First-principles data

Task: estimate the r2SCAN-D4/SMD//B3LYP-D4 result for the aqueous cleavage of the Si-N bond of Si(OSi(OH)3)(OH)2-NHSiH3 (a cluster model of nitride with silica on it) by HF (3 further explicit waters, etchant at 1 mol/L, associative path) (remark: this method missed its lab check).
Answer: Gibbs free energy of the reactant complex relative to the separated reactants at 25 °C 8.0 kJ/mol, first transition-state free energy referenced to the reactants at infinite separation (silicon–fluorine bond formation, 25 °C) 29.0 kJ/mol, Gibbs free energy of the intermediate (adduct) relative to the separated reactants at 25 °C -19.7 kJ/mol, G_rel(TS2) at 25 °C (Si–N bond rupture, isolated reactants = 0) -8.9 kJ/mol and Gibbs free energy of the product complex relative to the separated reactants at 25 °C -47.5 kJ/mol

Q: What does LC-ωPBE-D3(BJ)/SMD//B3LYP-D4 give for the aqueous cleavage of the Si-N bond of Si(NH2)2F-NHSiH3 (a cluster model of silicon nitride) by HF (no further explicit waters, etchant at 1 mol/L, associative path) (remark: this method missed its lab check)?
A: The Gibbs free energy of the reactant complex relative to the separated reactants at 25 °C is -11.4 kJ/mol, the free energy of TS1 (Si–F formation with H transfer) relative to the isolated reactants at 25 °C is 46.2 kJ/mol, the Gibbs free energy of the intermediate (adduct) relative to the separated reactants at 25 °C is -40.9 kJ/mol, the G_rel(TS2) at 25 °C (Si–N bond rupture, isolated reactants = 0) is -35.4 kJ/mol and the Gibbs free energy of the product complex relative to the separated reactants at 25 °C is -45.4 kJ/mol.

Task: estimate the ωB97M-V/C-PCM//B3LYP-D4 result for Si–N bond cleavage in Si(NHSiH3)3-NH2 (a silicon nitride cluster model) by HF2⁻ with NH4⁺ in aqueous solution (3 further explicit waters, etchant at 1 mol/L, its parts already together, associative path) (remark: this method missed its lab check).
Answer: Gibbs free energy of the reactant complex relative to the separated reactants at 25 °C 13.7 kJ/mol, first transition-state free energy referenced to the reactants at infinite separation (silicon–fluorine bond formation, 25 °C) 38.3 kJ/mol, Gibbs free energy of the intermediate (adduct) relative to the separated reactants at 25 °C -17.6 kJ/mol, G_rel(TS2) at 25 °C (Si–N bond rupture, isolated reactants = 0) -1.3 kJ/mol and Gibbs free energy of the product complex relative to the separated reactants at 25 °C -26.8 kJ/mol

Task: estimate the PBE0-D3(BJ)/SMD//B3LYP-D4 result for the Si-C hydrolysis step in acidic wet etching of low-k OSG (modeled by the Si(OH)2F-CH3 cluster) with aqueous H3O⁺ (3 further explicit waters, etchant at 1 mol/L, associative path) (remark: this method missed its lab check; probably too high, as the hydronium must stay beside the bond).
Answer: Gibbs free energy of the reactant complex relative to the separated reactants at 25 °C 26.4 kJ/mol, first transition-state free energy referenced to the reactants at infinite separation (silicon–oxygen bond formation, 25 °C) 67.9 kJ/mol, Gibbs free energy of the intermediate (adduct) relative to the separated reactants at 25 °C 67.4 kJ/mol, second transition-state free energy at 25 °C for silicon–carbon bond cleavage with 2 hydrogen transfers, referenced to infinitely separated reactants 188.3 kJ/mol and Gibbs free energy of the product complex relative to the separated reactants at 25 °C -43.0 kJ/mol

Q: What does ωB97M-V/SMD//B3LYP-D4 give for HBr-mediated Ta–O bond scission in the Ta2O5 model cluster TaO(OH)2-OTaO(OH)2 in water (3 further explicit waters, etchant at 1 mol/L, its parts already together, a path on which the metal first binds the new group) (remark: this method missed its lab check; includes the metal's uptake of water; the metal may hold too few waters; forms with a further bridge, which can be much lower, were left out)?
A: The Gibbs free energy of the reactant complex relative to the separated reactants at 25 °C is -90.4 kJ/mol, the first transition-state free energy referenced to the reactants at infinite separation (tantalum–bromine bond formation, 25 °C) is -45.9 kJ/mol, the Gibbs free energy change from the separated reactants to the bond-intact intermediate bearing a new non-water ligand on the metal center at 25 °C is -78.0 kJ/mol, the G_rel(TS2) at 25 °C (Ta–O bond rupture, isolated reactants = 0) is -40.0 kJ/mol and the Gibbs free energy of the product complex relative to the separated reactants at 25 °C is -53.3 kJ/mol.

Task: estimate the ωB97M-V/SMD//B3LYP-D4 result for F⁻-mediated splitting of Ge(OH)2F-SiH3 (SiGe model cluster) at its Ge–Si bond under aqueous conditions (3 further explicit waters, etchant at 1 mol/L, associative path) (remark: this method missed its lab check).
Answer: Gibbs free energy of the reactant complex relative to the separated reactants at 25 °C 22.5 kJ/mol, ΔG of the first intermediate (adduct) vs. separated reactants at 25 °C 3.9 kJ/mol, G_rel(TS2) at 25 °C (Ge–Si bond rupture, isolated reactants = 0) 155.6 kJ/mol, relative free energy of the bond-cleaved second intermediate bearing a new group on its center (25 °C, sum of isolated reactants set to zero) 150.0 kJ/mol and Gibbs free energy of the product complex relative to the separated reactants at 25 °C -27.9 kJ/mol

Q: What does LC-ωPBE-D3(BJ)/SMD//B3LYP-D4 give for the aqueous cleavage of the Si-O bond of Si(NHSiH3)2(OH)-OSiH3 (a cluster model of silicon oxynitride) by water (helped by H3PO4) (3 further explicit waters, etchant at 1 mol/L, associative path) (remark: this method missed its lab check)?
A: The Gibbs free energy of the reactant complex relative to the separated reactants at 25 °C is 35.8 kJ/mol, the first transition-state free energy referenced to the reactants at infinite separation (silicon–oxygen bond formation, 25 °C) is 65.8 kJ/mol, the ΔG of the first intermediate (adduct) vs. separated reactants at 25 °C is 29.4 kJ/mol, the free energy of intermediate 2 (an adduct) with respect to the isolated reactants at 25 °C is 31.4 kJ/mol, the Gibbs free energy of the third intermediate (adduct) relative to the separated reactants at 25 °C is 49.6 kJ/mol and the G(TS4) − G(separated reactants) for Si-O cleavage at 25 °C is 62.6 kJ/mol.

Task: estimate the ωB97M-V/SMD//B3LYP-D4 result for the aqueous cleavage of the Si-O bond of Si(OH)3-OAs(OH)2 (a cluster model of arsenic-doped oxide) by water (3 further explicit waters, in pure water, associative path) (remark: this method missed its lab check).
Answer: Gibbs free energy of the reactant complex relative to the separated reactants at 25 °C 4.4 kJ/mol, first transition-state free energy referenced to the reactants at infinite separation (silicon–oxygen bond formation, 25 °C) 51.6 kJ/mol, ΔG of the first intermediate (adduct) vs. separated reactants at 25 °C 49.7 kJ/mol, free energy of intermediate 2 (an adduct) with respect to the isolated reactants at 25 °C 79.5 kJ/mol, free energy of the third transition state (Si-O bond breaking with hydrogen transfer) with respect to the isolated reactants at 25 °C 80.5 kJ/mol and Gibbs free energy of the product complex relative to the separated reactants at 25 °C 13.6 kJ/mol